First-principles data

crystal  system  method  remark  result
gaseous Ir(CNMe)  name: (methyl isocyanide)iridium  r2SCAN-D4//ωB97X-D3(BJ)  not checked against measurements; includes a large, rough spin-orbit shift  EA (vertical) 0.36 eV; adiabatic EA 0.97 eV; vertical electron detachment energy of the anion 1.13 eV
bare TiN(100) surface  Mo(C6H6)2 adsorbed, surface cell area 1.16 nm²  r2SCAN+rVV10  -  Δμ per cell on adsorption (positive for positive end outward) 0.29 e Å; work function change upon adsorption -0.47 eV; zero-point vibrational energy correction to E<sub>ads</sub> -0.01 eV; harmonic ΔS of adsorption at 250 °C and 1 bar -156 J/(mol K)
short-circuited RhAl(110)/ZrO<sub>2</sub>(001)/RhAl(110) capacitor with a ferroelectric Pca2_1 film  8 cation layers thick, CsCl-type RhAl strained to match the film, abrupt interfaces, single domain, polarization referenced to cubic fluorite  PBEsol on r2SCAN+rVV10 geometries  the same calculation in HSE06 missed its lab check  electron SBH at the interface on the tail side of the polarization vector 1.40 eV; electron injection barrier at the electrode to which the polarization points 1.60 eV; hole Schottky barrier height with polarization pointing away from the interface 2.44 eV; hole barrier height for polarization directed toward the interface 2.24 eV
CH<sub>3</sub>CH on Mo(111)  -  rev-vdW-DF2  -  adsorbate net charge from Bader charge analysis -0.75 e; work function change upon adsorption at one adsorbate per 1.2 nm² -0.13 eV; maximum harmonic vibrational wavenumber of the adsorbate 2934 1/cm
breaking of the Si-N bond by F⁻(aq) in silicon nitride modeled as the cluster Si(NH<sub>2</sub>)<sub>2</sub>(OH)-NHSiH<sub>3</sub>  extra explicit waters: 3, etchant: 1 M, mechanism: associative  PBE0-D3(BJ)/SMD//B3LYP-D4  this method missed its lab check  Gibbs free energy of the reactant complex relative to the separated reactants at 25 °C 20.0 kJ/mol; Gibbs free energy of the first transition state (Si-F bond formation) relative to the separated reactants at 25 °C 54.7 kJ/mol; free-energy difference at 25 °C (first intermediate, an adduct, minus separated reactants) 36.2 kJ/mol; ΔG‡(TS2, H transfer) measured from the separated reactants at 25 °C 66.9 kJ/mol; Gibbs free energy of the second intermediate (adduct) relative to the separated reactants at 25 °C 64.5 kJ/mol; ΔG(TS3, Si–N cleavage + H transfer) vs. separated reactants at 25 °C 68.5 kJ/mol
CrB-type ScSi  crystal structure from r2SCAN, cell edges c, a, b in order of increasing length  HSE06  -  Sharvin conductance per unit area through the (111) plane 0.612 ×10¹⁵ S/m²
Ru3 supported on H-capped Si(111), with a single H atom per top-layer Si atom  lowest-energy configuration found, surface reaction allowed  r2SCAN+rVV10  this method missed its lab check; it reacts with the surface, and a lower structure may well be missing  energy gain per atom on clustering of isolated adatoms (positive if clustering is favorable) 1.15 eV; energy per metal atom referenced to the bulk phase of the metal 1.40 eV; per-atom atomization energy of the supported cluster, to free atoms and the bare surface 5.27 eV
monoclinic ZrO<sub>2</sub>  P interstitial  HSE06  -  shortest P–O separation, defect charge +5 1.53 Å; shortest P–O separation, defect charge +3 1.59 Å; shortest P–O separation, defect charge +1 1.69 Å; shortest P–O separation, defect charge -1 1.73 Å; shortest P–Zr separation, defect charge -3 2.46 Å
asymmetric 21.8° grain boundary (1 -5 3)/(1 -17 5) (Σ21) in fcc Rh  -  r²SCAN  -  maximum interstitial hole radius, hole centre to nearest atom centre 2.18 Å
B-Ta<sub>2</sub>O<sub>5</sub>  Al at the Ta position  DD-RSH-CAM  a further charge may be stable  highest thermodynamically stable charge state 0.00 e; minimum stable charge state -2 e
Σ3 (22-1)/(001)[1-10] ATGB in CsCl-type IrAl  -  r2SCAN + Landauer transport  this method missed its lab check on pure metals' clean boundaries; may not be converged  area-specific resistance 9.60 fΩ m²; mean electron reflection probability for incidence from the (22-1) grain 74.6 %; mean electron reflection probability for incidence from the (001) grain 75.9 %; Landauer conductance per unit area 0.07839 ×10¹⁵ S/m²
short-circuited SrRuO<sub>3</sub>/BaTiO<sub>3</sub>/SrRuO<sub>3</sub> (001) capacitor with a tetragonal P4mm film and RuO<sub>2</sub>-terminated electrodes  thickness 25 cation planes, terminated by BaO, SrRuO<sub>3</sub> in the cubic perovskite structure strained to match the ferroelectric, abrupt junctions, single-domain state  PBEsol with a finer k-mesh on r2SCAN+rVV10 geometries  the same calculation in HSE06 missed its lab check; sensitive to spin; a band edge is near the Fermi level in r2SCAN+rVV10, so carriers may spill into the film  electron SBH at the interface on the tail side of the polarization vector 0.84 eV; electron injection barrier at the electrode to which the polarization points 0.03 eV; hole Schottky barrier height with polarization pointing away from the interface 0.97 eV; hole barrier height for polarization directed toward the interface 1.78 eV